DFT results

Ag2SnTe3 (Cc) | r²SCAN+rVV10 | incompressibility K: 39.0 GPa
AlNdBa2O5 (P2_1, no. 4) | r2SCAN | incompressibility K: 65.5 GPa
IrRuBa2Si2 (P-4m2, no. 115) | r²SCAN+rVV10 | incompressibility K: 22.6 GPa
Ba3BiN (Pm-3m) | r²SCAN+rVV10 | incompressibility K: 41.2 GPa